Formula; Symmetry; Theory; V/N [Å3/atom]
NaTePO5; P-1; MACE-MPA-0 (machine-learned potential); 14.4
Al10Ga2As3P5Sb4; Cm; DFT-r2SCAN; 23.9
ordered W0.75Mo0.25; P4/nmm; SevenNet-l3i5 (machine-learned potential); 16.1
YLi2O6I; R-3; SevenNet-l3i5 (machine-learned potential); 12.0
BiCa4Sb3O14; C2/m; DFT-HSE06; 13.1
Ga4Ir2Sr3; C2/m; PET-OMat-S (machine-learned potential); 24.2
NiAu2CuSn2; Immm; DFT-r2SCAN; 17.6
Ti2Cd2Tl3CsO8; P-4; BEEF-vdW; 20.0